Simulation summary

Compound; Symmetry; System; Theory; Electron effective mass [electron masses]
In2GaAlO6; Cm; -3% uniaxial strain along [010]; DFT (LDA); 0.22